Simulation summary

r2SCAN+U+rVV10 shifted to the HSE06 gap run on Ni2(SeO3)(SeO4) in Cm finished: direct absorption onset at α = 1 μm⁻¹ = 4.98 eV, computed optical absorption onset relative to Eg = 0.05 eV, direct absorption onset at α = 10 μm⁻¹ = 5.16 eV, direct absorption coefficient at 589 nm = 0.00 per μm, ideal solar cell efficiency for a 0.5 μm thick absorber with direct absorption only = 0.0 %
r2SCAN+U shifted to the HSE06 gap run on Ba6Ni7F26 in Immm finished: direct absorption onset at α = 1 μm⁻¹ = 6.08 eV, computed optical absorption onset relative to Eg = 0.17 eV, direct absorption onset at α = 10 μm⁻¹ = 7.05 eV, direct absorption coefficient at 589 nm = 0.00 per μm, ideal solar cell efficiency for a 0.5 μm thick absorber with direct absorption only = 0.0 %
r2SCAN shifted to the HSE06 gap run on Pb5(PO4)3Cl in P63/m finished: direct absorption onset at α = 1 μm⁻¹ = 5.10 eV, computed optical absorption onset relative to Eg = 0.52 eV, direct absorption onset at α = 10 μm⁻¹ = 5.50 eV, direct absorption coefficient at 589 nm = 0.00 per μm, ideal solar cell efficiency for a 0.5 μm thick absorber with direct absorption only = 0.0 %
r2SCAN shifted to the HSE06 gap run on GaAl2N3 in Cc finished: direct absorption onset at α = 1 μm⁻¹ = 4.65 eV, computed optical absorption onset relative to Eg = 0.09 eV, direct absorption onset at α = 10 μm⁻¹ = 5.41 eV, direct absorption coefficient at 589 nm = 0.00 per μm, ideal solar cell efficiency for a 0.5 μm thick absorber with direct absorption only = 0.0 %
r2SCAN+rVV10 shifted to the HSE06 gap run on AlSO2Cl3 in P-1 finished: direct absorption onset at α = 1 μm⁻¹ = 5.46 eV, computed optical absorption onset relative to Eg = 0.07 eV, direct absorption onset at α = 10 μm⁻¹ = 5.54 eV, direct absorption coefficient at 589 nm = 0.00 per μm, ideal solar cell efficiency for a 0.5 μm thick absorber with direct absorption only = 0.0 %
r2SCAN+rVV10 shifted to the HSE06 gap run on C15H22N2 in P21 finished: direct absorption onset at α = 1 μm⁻¹ = 3.66 eV, computed optical absorption onset relative to Eg = 0.02 eV, direct absorption onset at α = 10 μm⁻¹ = 3.74 eV, direct absorption coefficient at 589 nm = 0.00 per μm, ideal solar cell efficiency for a 0.5 μm thick absorber with direct absorption only = 0.6 %
r2SCAN shifted to the HSE06 gap run on CsEuZnO3 in Cmcm finished: direct absorption onset at α = 1 μm⁻¹ = 3.52 eV, computed optical absorption onset relative to Eg = 0.28 eV, direct absorption onset at α = 10 μm⁻¹ = 4.29 eV, direct absorption coefficient at 589 nm = 0.00 per μm, ideal solar cell efficiency for a 0.5 μm thick absorber with direct absorption only = 1.1 %
r2SCAN shifted to the HSE06 gap run on NaAg2YF6 in C2/m finished: direct absorption onset at α = 1 μm⁻¹ = 4.95 eV, computed optical absorption onset relative to Eg = 0.57 eV, direct absorption onset at α = 10 μm⁻¹ = 7.34 eV, direct absorption coefficient at 589 nm = 0.00 per μm, ideal solar cell efficiency for a 0.5 μm thick absorber with direct absorption only = 0.0 %
r2SCAN shifted to the HSE06 gap run on RbSn2(AsO4)3 in R-3c finished: direct absorption onset at α = 1 μm⁻¹ = 5.15 eV, computed optical absorption onset relative to Eg = 0.94 eV, direct absorption onset at α = 10 μm⁻¹ = 5.79 eV, direct absorption coefficient at 589 nm = 0.00 per μm, ideal solar cell efficiency for a 0.5 μm thick absorber with direct absorption only = 0.0 %
r2SCAN+U shifted to the HSE06 gap run on Mg6NiCrO8 in P4/mmm finished: direct absorption onset at α = 1 μm⁻¹ = 2.95 eV, computed optical absorption onset relative to Eg = 0.34 eV, direct absorption onset at α = 10 μm⁻¹ = 3.12 eV, direct absorption coefficient at 589 nm = 0.00 per μm, ideal solar cell efficiency for a 0.5 μm thick absorber with direct absorption only = 4.8 %
r2SCAN shifted to the HSE06 gap run on LiNpVO6 in P-1 finished: direct absorption onset at α = 1 μm⁻¹ = 4.90 eV, computed optical absorption onset relative to Eg = 1.28 eV, direct absorption onset at α = 10 μm⁻¹ = 5.06 eV, direct absorption coefficient at 589 nm = 0.00 per μm, ideal solar cell efficiency for a 0.5 μm thick absorber with direct absorption only = 0.1 %
r2SCAN shifted to the HSE06 gap run on LiAuF5 in P-1 finished: direct absorption onset at α = 1 μm⁻¹ = 3.23 eV, computed optical absorption onset relative to Eg = 0.14 eV, direct absorption onset at α = 10 μm⁻¹ = 4.04 eV, direct absorption coefficient at 589 nm = 0.00 per μm, ideal solar cell efficiency for a 0.5 μm thick absorber with direct absorption only = 1.8 %
r2SCAN shifted to the HSE06 gap run on Li5TaO5 in C2/c finished: direct absorption onset at α = 1 μm⁻¹ = 5.73 eV, computed optical absorption onset relative to Eg = 0.23 eV, direct absorption onset at α = 10 μm⁻¹ = 6.69 eV, direct absorption coefficient at 589 nm = 0.00 per μm, ideal solar cell efficiency for a 0.5 μm thick absorber with direct absorption only = 0.0 %
r2SCAN shifted to the HSE06 gap run on Sr3GaRhO6 in R-3c finished: direct absorption onset at α = 1 μm⁻¹ = 4.19 eV, computed optical absorption onset relative to Eg = 0.27 eV, direct absorption onset at α = 10 μm⁻¹ = 4.52 eV, direct absorption coefficient at 589 nm = 0.00 per μm, ideal solar cell efficiency for a 0.5 μm thick absorber with direct absorption only = 0.0 %
r2SCAN+U shifted to the HSE06 gap run on Li4FeSiO6 in C2 finished: direct absorption onset at α = 1 μm⁻¹ = 3.55 eV, computed optical absorption onset relative to Eg = 0.14 eV, direct absorption onset at α = 10 μm⁻¹ = 4.09 eV, direct absorption coefficient at 589 nm = 0.00 per μm, ideal solar cell efficiency for a 0.5 μm thick absorber with direct absorption only = 1.1 %
r2SCAN shifted to the HSE06 gap run on KGaTi2O6 in C2/c finished: direct absorption onset at α = 1 μm⁻¹ = 5.18 eV, computed optical absorption onset relative to Eg = 0.02 eV, direct absorption onset at α = 10 μm⁻¹ = 5.35 eV, direct absorption coefficient at 589 nm = 0.00 per μm, ideal solar cell efficiency for a 0.5 μm thick absorber with direct absorption only = 0.0 %